Calculations on In4SnO8 (C2/m) with PBEsol yield a calculated band gap E_g of 1.15 eV.
Calculations on Mo2Al (Fmmm) with LDA (VWN) yield a density of electronic states g(E) within roughly 0.2 eV on either side of the Fermi level of 0.654 states/eV per atom and a mean Fermi speed of 5.340 10⁵ m/s.
With MACE-MPA-0 (machine-learned potential), we obtain for TiZn2Sb (I-4m2) a shear modulus (VRH average) of 59.13 GPa, a VRH-averaged elastic modulus E of 148.9 GPa, an elastic constant C11 of 169.5 GPa, an elastic constant C12 of 97.14 GPa, an elastic constant C13 of 53.47 GPa and an elastic constant C33 of 184.0 GPa.
Calculations on TaMo3 (P2/m) with PBEsol yield a room-temperature resistivity of 4.4 μΩ-cm.
With r2SCAN, we obtain for CaCd5As4 (P-3m1) a density of electronic states g(E) within roughly 0.2 eV on either side of the Fermi level of 0.086 states/eV per atom.
With GW (G₀W₀@HSE06), we obtain for Sr2YSbO6 (C2/m) (on the lattice of Sr2ScSbO6) a calculated band gap E_g of 7.34 eV.
Calculations on Mg2SnHg3Se3Te3 (Cm) with HSE06 yield a mean bond length between the Sn site and its 4 nearest neighbours of 2.969 Å.
Calculations on ordered ScIn0.5Ga0.5O3 (P-3m1) (at p = 3 GPa) with HSE06 yield a calculated minimum direct band gap of 3.910 eV.